Computed values

vacant O site near the boundary between non-crystalline Al2O3 and non-crystalline In3GaZn2O8, 0.6 Å into the amorphous In3GaZn2O8 from interface 2, total charge +2, reaction: H in the O vacancy + H on a nearby anion → the vacancy + H2; r2SCAN (remark: one path at one site in one model; a doubtful saddle; no saddle lies above both ends; the reactants have a lower arrangement; not checked against measurements); forward barrier: 1.03 eV
clean (100) surface of TiN, reaction CHO2* → CHO* + O* at a full inhibitor layer of HCOOH (bound by HCOOH → CHO2* + ½ H2; 5.6 per nm²), in-plane cell area 1.78 nm²; transition-state theory on optB88-vdW//r2SCAN+rVV10 (remark: r2SCAN+rVV10 missed its lab check on layers' densities and losses; with estimated vibrations); log10 of the rate constant of the forward reaction in s⁻¹ (250 °C): -8.8
gaseous MoCl3I, name: trichloroiodomolybdenum; r2SCAN-D4//ωB97X-D3(BJ) (remark: the singlet is spin-contaminated, so the true gap is probably about twice this); electronic energy of the singlet relative to the triplet: 0.40 eV
wurtzite ZnO with Mg on 33.3% of the cation sites, (0001) film at -2% biaxial strain, one quasi-random Zn32Mg16O48 cell; LDA (remark: the same calculation in r2SCAN+rVV10 missed its lab check); optical permittivity perpendicular to c: 3.98; optical permittivity along c: 4.11
elementary step NH3(ads) + O(ads) → NH2(ads) + OH(ads) on the Al-terminated (110) surface of Al3Ta; RPBE//rev-vdW-DF2; activation barrier from the separately adsorbed reactants: 0.46 eV
free-standing puckered monolayer GeSe with two neighboring selenium vacancies in the same atomic plane; dielectric-dependent range-separated hybrid r2SCAN (remark: a charge is only barely stable; such values missed their lab check); transition level above valence band (+2/+1): 0.01 eV; transition level below conduction band (+2/+1): 2.65 eV; transition level relative to the vacuum level (+2/+1): -5.51 eV
gas-phase reaction ScCp2(CF3) → ScCp2 + CF3; PBE0-D3(BJ); Sc-C distance to the leaving ligand in the reactant: 2.247 Å; total Wiberg-Mayer bond order to the leaving ligand: 0.55; relaxed force constant of the bond that breaks: 158 N/m; Bader charge on the leaving ligand in the reactant: -0.74 e; electronic dissociation energy to unrelaxed fragments: 413 kJ/mol
gaseous W(OH)2, name: dihydroxotungsten; ωB97M-V//ωB97X-D3(BJ) (remark: the singlet is spin-contaminated, so the true gap is probably about twice this; a ground state's spin is unsure); electronic energy of the singlet relative to the triplet: 0.35 eV
the reaction CCCHO* → CHCC* + O* on Mo(111); harmonic transition-state theory on r2SCAN+rVV10//rev-vdW-DF2 (remark: the same calculation in rev-vdW-DF2 missed its lab check on barriers); log10 of the forward rate constant in s⁻¹ (200 °C): 7.7; log10 of the forward rate constant in s⁻¹ (300 °C): 8.7; log10 of the forward rate constant in s⁻¹ (400 °C): 9.4; log10 of the backward rate constant in s⁻¹ (300 °C, per site at unit coverages): -0.6
HfN (space group Fm-3m), randomly placed N vacancies, 5.8 per 100 lattice sites, or 12% of the N sites; r2SCAN on PBEsol geometries; density of states at the Fermi level: 0.31 states/(eV atom)
the aqueous cleavage of the Zr-N bond of ZrF3-NHZr(OH)3 (a cluster model of the oxidised surface of a nitride of Zr) by HF2⁻, 3 further explicit waters, etchant at 1 mol/L, a path on which the metal first binds the new group; ωB97M-V/SMD//B3LYP-D4 (remark: this method missed its lab check; the change with temperature is unreliable; another path, with a much lower barrier, may be taken instead; the metal has fewer neighbors than in many solids, so may react far more easily than its film; the metal may hold too few waters; ωB97M-V's barriers on metals are below measured ones; forms with a further bridge, which can be much lower, were left out); Gibbs energy barrier at 80 °C (largest rise from the reactants or any minimum reached first): 84.4 kJ/mol; log10 of the Eyring rate per bond in s⁻¹ (80 °C, 1 mol/L of etchant): 0.4
cleavage of adsorbed Si2H6 into 2 surface-bound SiH3 fragments on the silicon-terminated (011) surface of IrSi (unit cell with b < a < c); r2SCAN+rVV10//rev-vdW-DF2 (remark: not checked against measurements); reaction energy (each species adsorbed separately): -2.95 eV
4H-SiC, palladium interstitial migration, path: the lowest for long-range travel within one plane, charge 0; HSE06 (remark: a rival form or path lies close; not checked against measurements); migration volume (positive if pressure raises the barrier): 2.8 Å³; slope of the migration barrier with tensile biaxial strain in the (001) plane: -33 meV/%; slope of the migration barrier with tensile strain under uniaxial stress along [100] (minimum over orientations): -124 meV/%; slope of the migration barrier with tensile strain under uniaxial stress along [100] (maximum over orientations): 140 meV/%
bare TiSi2(001) in the C54 phase, reaction Hf(NMe2)4 → C8H23HfN4* + H* (by C-H scission; Hf(NMe2)4 = tetrakis(dimethylamido)hafnium) at a full inhibitor layer of butylphosphonic acid (bound by BuPO3H2 → PC4H10O3* + H*; 3.8 per nm²), 1.57 nm² surface unit cell, gas-phase pressure of 10 Pa; transition-state theory on rev-vdW-DF2//r2SCAN+rVV10 (remark: not checked against measurements; an unconfirmed saddle; the slab has a lower form; with estimated vibrations); log10 of the rate constant of the reaction from the adsorbed state in s⁻¹ (250 °C): -8.5
BP (space group #216), (110) antiphase boundary, spacing between periodic images d = 30 Å; HSE06 on r2SCAN geometries (remark: not checked against measurements); computed band gap narrowing: 0.170 eV; valence band edge relative to the perfect crystal's: 0.032 eV; conduction band edge relative to the perfect crystal's: -0.138 eV; computed band gap without the fault: 1.960 eV
monoclinic HfO2, hydrogen-nitrogen pair (H_i–N_i), spin-polarized, total moment 0 μB at charge state +2 and 1 μB at charge state +1, not the lowest-energy structure but a metastable one at charge state +1; HISS (remark: one charge is never the lowest (negative U); such values missed their lab check); vertical photoionization energy (electron release from charge +1): 2.05 eV